When HfTiMnNiSi2 (21-30) (#157) is calculated with r2SCAN+rVV10, the surface energy is 2.53 J/m2.
When TaCo6Ni (1 1 1) (#123) is calculated with r2SCAN, the surface energy is 2.73 J/m2.
When Zr2Nb6Mn9Be2 (10-13) (#187) is calculated with r2SCAN, the surface energy is 2.29 J/m2.
When Sc2Mn3Ni (20-25) (#166) is calculated with r2SCAN, the surface energy is 1.79 J/m2.
When the (105) surface of YMn2SnSi (I4mm) is calculated with r2SCAN, the surface energy is 1.15 J/m2.
We ran r2SCAN on the (102) surface of MgZn2BeTe4 (I-4) and found that its surface energy is 0.34 J/m2.
We ran r2SCAN on NaCoO2 (2 1 0) (#33) (remark: may be polar) and found that its surface energy is 0.68 J/m2.
When the (213) surface of chalcopyrite ZnGeSb2 (I-42d) is calculated with r2SCAN (remark: may be polar), the surface energy is 0.65 J/m2.
When the (103) surface of TeO2F2 (I41md) is calculated with r2SCAN (remark: may be polar), the surface energy is 0.87 J/m2.
We ran r2SCAN+rVV10 on C5H5N3S3 (0 0 1) (#15) and found that its surface energy is 0.19 J/m2.
When the (100) surface of Cs2MgTe2 (P42/mcm) is calculated with r2SCAN+rVV10, the surface energy is 0.13 J/m2.
When Mg2NbN3 (10-12) (#164) is calculated with r2SCAN, the surface energy is 1.12 J/m2.
We ran r2SCAN on CaScCCl (0001) (#186) (remark: may be polar) and found that its surface energy is 0.63 J/m2.
When Ni2Pd3 (01-11) (#164) is calculated with r2SCAN, the surface energy is 1.54 J/m2.
We ran r2SCAN on MoAgAsS (10-12) (#186) (remark: may be polar) and found that its surface energy is 1.25 J/m2.
We ran r2SCAN+rVV10 on CuIn5S8 (2 1 0) (#216) and found that its surface energy is 0.63 J/m2.
We ran r2SCAN on GeTcO4 (1 0 1) (#109) (remark: may be polar) and found that its surface energy is 1.37 J/m2.
We ran r2SCAN+rVV10 on PBrCl4 (2 0 1) (#129) and found that its surface energy is 0.18 J/m2.
When Ti3MoFe8 (01-12) (#160) is calculated with r2SCAN, the surface energy is 2.66 J/m2.
When TlGaAs2 (1 0 2) (#122) is calculated with r2SCAN+rVV10, the surface energy is 0.65 J/m2.
We ran r2SCAN on Zr4V3CrAs4 (1 0 -2) (#6) and found that its surface energy is 1.90 J/m2.
When Pm3Ag2 (1 1 1) (#123) is calculated with r2SCAN, the surface energy is 0.97 J/m2.
We ran r2SCAN on the (10-11) surface of VCrAl (P3m1) and found that its surface energy is 2.08 J/m2.
When Sc3Zr2Co4Pd6Al5 (1 1 2) (#119) is calculated with r2SCAN, the surface energy is 1.99 J/m2.
When LuCuO3 (11-20) (#178) is calculated with r2SCAN+U, the surface energy is 1.10 J/m2.
When TiMnOsAl (3 3 1) (#216) is calculated with r2SCAN+rVV10, the surface energy is 2.50 J/m2.
We ran r2SCAN on SrSi2 (0 0 1) (#62) and found that its surface energy is 0.54 J/m2.
When Sr3BiMnFeTa2O12 (1 1 0) (#9) is calculated with r2SCAN, the surface energy is 1.11 J/m2.
When Be4Ge5As6Po (1 1 0) (#216) is calculated with r2SCAN, the surface energy is 0.86 J/m2.
When AsF5 (21-30) (#194) is calculated with r2SCAN+rVV10, the surface energy is 0.10 J/m2.
We ran r2SCAN on the (001) surface of Ba2MgTeS2 (Pnma) and found that its surface energy is 0.43 J/m2.
When Ca2AlOsO6 (1 1 2) (#14) is calculated with r2SCAN, the surface energy is 1.62 J/m2.